Computed values

Co5Ga4Al (P4/mmm), (110) surface, 8.0 Å film / HSEsol (remark: doubtful: it includes the strain energy of another functional's geometry) / surface energy per unit area 2.2 J/m2
SrZnO₂ (P3₁21), (10-10) face, 16.3 Å film / HISS (remark: doubtful: it includes the strain energy of another functional's geometry) / surface energy per unit area 1.0 J/m2
Ti₆CO₂ (Pnnm), (001) face, 17.8 Å film / r2SCAN+D3(BJ)-ATM (remark: doubtful: it includes the strain energy of another functional's geometry) / surface energy per unit area 2.3 J/m2
Nb₂Rh (I4/mcm), (101) face, 6.0 Å film / PET-MAD-S 1.6 (machine-learned potential) / surface energy per unit area 2.4 J/m2
ZrGe₃ (Cmcm), (001) face, 9.6 Å film / LDA (remark: doubtful: it includes the strain energy of another functional's geometry) / surface energy per unit area 1.3 J/m2
LaAuSi (P-6m2), (11-20) face, 10.8 Å film / PBEsol / surface energy per unit area 1.4 J/m2
Cr₃Mn₄ (I4/mmm), (101) face, 8.2 Å film / r2SCAN / surface energy per unit area 3.6 J/m2
YNiAl₂ (Cmmm), (100) face, 4.2 Å film / PBEsol / surface energy per unit area 1.6 J/m2
CaP₄ (P2₁/c), (010) face, 7.7 Å film / BLYP (remark: doubtful: it includes the strain energy of another functional's geometry) / surface energy per unit area 0.6 J/m2
K₂PdS₂ (Immm), (100) face, 10.8 Å film / LDA (remark: doubtful: it includes the strain energy of another functional's geometry) / surface energy per unit area 1.0 J/m2
GaS (Pnnm), (001) surface, 10.9 Å film / HSE06 (remark: doubtful: it includes the strain energy of another functional's geometry) / surface energy per unit area 0.6 J/m2
AgTlI₂ (I4/mcm), (101) face, 11.1 Å film / HSE06 / surface energy per unit area 0.1 J/m2
Sc₄C₂SbTe (P-6m2), (11-20) face, 5.2 Å film / r2SCAN / surface energy per unit area 1.3 J/m2
Pb₄SnS₅ (I4/m), (100) face, 9.3 Å film / LDA (remark: doubtful: it includes the strain energy of another functional's geometry) / surface energy per unit area 0.4 J/m2
BaAl₂Ti₂O₈ (P-3), (10-11) face, 4.1 Å film / r2SCAN / surface energy per unit area 0.9 J/m2
Y₃RuAl₃Sn₂ (P-62m), (10-10) face, 6.2 Å film / PBEsol / surface energy per unit area 1.2 J/m2
MgZn₅O₆ (C2/m), (100) face, 19.1 Å film / PBEsol / surface energy per unit area 0.8 J/m2
MoPt₂ (Immm), (110) face, 9.0 Å film / r2SCAN / surface energy per unit area 2.1 J/m2
Sc₂HfGa (P4/mmm), (110) face, 4.5 Å film / PBEsol / surface energy per unit area 1.4 J/m2
Zr₄PtGa (I422), (100) face, 13.3 Å film / r2SCAN+SOC (remark: doubtful: it includes the strain energy of another functional's geometry) / surface energy per unit area 2.0 J/m2
AuSbTe (C2/c), (110) face, 12.6 Å film / r2SCAN+rVV10+SOC (remark: doubtful: it includes the strain energy of another functional's geometry) / surface energy per unit area 0.4 J/m2
SrNi₂Ge₂ (I4/mmm), (101) face, 3.8 Å film / HSE06 (remark: doubtful: it includes the strain energy of another functional's geometry) / surface energy per unit area 1.0 J/m2
K₂CuNbS₄ (Fddd), (100) face, 6.9 Å film / optB88-vdW (remark: doubtful: it includes the strain energy of another functional's geometry) / surface energy per unit area 1.1 J/m2
KZnP (P-6m2), (11-20) surface, 12.1 Å film / r2SCAN / surface energy per unit area 0.6 J/m2